[r2SCAN] ordered Zn₂MgIn₀.₅Ga₀.₅ (#2): mean In–neighbor distance (12 nearest neighbors) = 3.017 Å
[r2SCAN] Ag₈InGa₂ (#8): mean In–neighbor distance (12 nearest neighbors) = 2.951 Å, mean Ga–neighbor distance (12 nearest neighbors) = 2.899 Å